formula, space group, theory, result
cubic Sc3SiC, Pm-3m, r2SCAN, absorption of a small sphere in water (400 to 700 nm) 12 μm²/μm³; absorption of a small sphere in water (700 to 1350 nm) 3.6 μm²/μm³
rhombohedral Zr8C3ON4, R-3m, r2SCAN, formation energy -1.7 eV/atom
tetragonal Sr-Mg-Pt compound SrMgPt, P4/nmm, r2SCAN, elastic constant (C11) 86.8 GPa; elastic constant (C12) 33.0 GPa; elastic constant (C13) 41.6 GPa; elastic constant (C33) 67.4 GPa; elastic constant (C44) 32.9 GPa; elastic constant (C66) 28.5 GPa
double perovskite K2LiScF6, -, r2SCAN + SOC, r2SCAN gap with the coupling 7.65 eV
tetragonal Ni-Pt compound Ni4Pt, I4/m, r2SCAN, mean Bader basin volume (Ni) 10.4 Å³; mean Bader basin volume (Pt) 16.6 Å³
triclinic Cs4PdP2S8, P-1, r2SCAN + SOC, valence spin splitting 0.00 meV; valence spin splitting coefficient α 0.00 eV Å; conduction spin splitting 0.00 meV; conduction spin splitting coefficient α 0.00 eV Å
orthorhombic hafnium copper silicide (Hf4CuSi3), Pmm2, r2SCAN, elastic constant (C11) 222 GPa; elastic constant (C12) 127 GPa; elastic constant (C13) 93.9 GPa; elastic constant (C22) 266 GPa; elastic constant (C23) 82.2 GPa; elastic constant (C33) 315 GPa
triclinic C32H26N2, P-1, r2SCAN+rVV10 shifted to the HSE06 gap, refractive index at long wavelengths 1.87; electronic permittivity 3.51; refractive index at 589 nm 1.97; birefringence at long wavelengths 0.304; birefringence at 589 nm 0.441; Abbe number 9.5
monoclinic NH5FeP3O10, C2/c, r2SCAN+U, "electrons per atom (filled shells, N 2p) 4.2; band centre from the valence band top (filled shells, N 2p) -7.01 eV; electrons per atom (filled shells, H 1s) 0.4; band centre from the valence band top (filled shells, H 1s) -7.11 eV; electrons per atom (filled shells, Fe 3d) 5.6; band centre from the valence band top (filled shells, Fe 3d) -5.67 eV"
H5BNCl, Cmc21, r2SCAN+rVV10, field gradient Vzz (N) -2.66 ×10²¹ V/m²; field gradient's asymmetry (N) 0.06; quadrupole coupling size (N) 1.31 MHz; highest NQR line (N) 1.01 MHz; field gradient Vzz (B) -2.26 ×10²¹ V/m²; field gradient's asymmetry (B) 0.97
CoSiF6, R-3, r2SCAN+U, elastic constant (C15) -14.7 GPa
Sr2MnPaO6, I4/mmm, HSE06, calculated least direct gap 3.15 eV; calculated band gap with spin-orbit coupling 2.91 eV
Cr(NH3)3Br3, P-1, r2SCAN+U+rVV10 shifted to the HSE06 gap, onset of direct absorption at 1 per μm 3.60 eV; calculated onset above band gap 0.15 eV; onset of direct absorption at 10 per μm 4.01 eV; direct absorption at 589 nm 0.00 per μm; efficiency of an ideal solar cell 0.5 μm thick by direct absorption 0.7 %
orthorhombic chromium monoboride, -, r2SCAN, states at the Fermi level 0.53 per eV per atom
rhombohedral Hf-Cr-Co compound Hf3CrCo8, R3m, r2SCAN, states at Fermi level with spin-orbit coupling 0.96 per eV per atom; cohesive energy with spin-orbit coupling 5.09 eV/atom
orthorhombic rubidium vanadium chloride (RbV4Cl11), Pmma, r2SCAN+U+rVV10, magnetisation 0.31 T; spin polarisation at Fermi level 100 %